Within r2SCAN+rVV10 with HSE06 band edges, the F(Se) defect in ordered Cd0.5Zn0.5Se (P-4m2) (in the growth that favours it most) is found to have a defect formation energy E^f for a mid-gap Fermi level of 1.08 eV.
Within DFT-r2SCAN, Hf on Al's site next to a vacancy of Al in wurtzite AlN (P63mc) (remark: v_Al can rearrange into a lower defect) is found to have a pair binding energy (Hf(Al)• + V(Al)• ⇌ (Hf(Al)-V(Al))••, positive if bound) of -0.50 eV, a pair binding energy (Hf(Al)• + V(Al)× ⇌ (Hf(Al)-V(Al))•, positive if bound) of 0.28 eV, a pair binding energy (Hf(Al)• + V(Al)′ ⇌ (Hf(Al)-V(Al))×, positive if bound) of 1.20 eV, a pair binding energy (Hf(Al)• + V(Al)′′ ⇌ (Hf(Al)-V(Al))′, positive if bound) of 1.68 eV and a pair binding energy (Hf(Al)• + V(Al)′′′ ⇌ (Hf(Al)-V(Al))′′, positive if bound) of 2.12 eV.
The (10-14) surface of KPrS2 (R-3m) (ending in S over KPr, from the bulk band edges) was studied in r2SCAN+rVV10 (remark: 4f levels left out), where its ionization potential (IP) equals 5.1 eV.
Within r2SCAN with HSE06 band edges, the N(i) defect in wurtsalt ZnZrN2 (P3m1) (remark: further charges may be stable) is found to have a (3+/2+) level relative to the valence band maximum of 0.74 eV, a (3+/2+) level's depth below the conduction band minimum of 2.46 eV, a (2+/+) level relative to the valence band maximum of 0.91 eV, a (2+/+) level's depth below the conduction band minimum of 2.30 eV, a (+/−) level relative to the valence band maximum of 1.02 eV and a (+/−) level's depth below the conduction band minimum of 2.18 eV.
CaTi2O4-type magnesium chromite (001) (MgO-terminated, with O beneath, from the bulk band edges) was studied in DFT-HSE06, where its conduction band minimum below the vacuum level equals 2.6 eV.
Bi2MgS4 (31-2) (C2/m) (S-terminated, with Bi beneath, from the bulk band edges) was studied in DFT-HSE06, where its conduction band minimum below the vacuum level equals 3.3 eV.
Within DFT-r2SCAN, palladium dissolved at low concentration in L21 MgNi2Sn (remark: it replaces Ni) is found to have a solution energy referenced to the solute chemical potential at saturation of 0.27 eV and a volume difference relative to the pure host of 5.5 Å³ per solute atom.
The (0001) surface of Hg2SeS (P3m1) (ending in Se over Hg) was studied in r2SCAN+rVV10, where its work function equals 6.4 eV.
The (100) surface of GdV2Al20 (Fd-3m) (ending in 4 Al over Al) was studied in DFT-r2SCAN, where its work function equals 4.3 eV.
CsNiI3 (11-20) (P63/mmc) (terminated by half a plane of CsNiI, with I beneath, from the bulk band edges) was studied in r2SCAN+U+rVV10, where its ionization potential (IP) equals 5.3 eV.
Within DFT-r2SCAN, the (011) surface of BaCa14Mg (Amm2) (ending in 4 Ca over Ca3Mg) is found to have a work function of 2.9 eV.
Interstitial H in chalcopyrite CdSiAs2 (I-42d) (in the growth that favours it most) was studied in r2SCAN with HSE06 band edges, where its defect formation energy E^f for a mid-gap Fermi level equals 1.64 eV.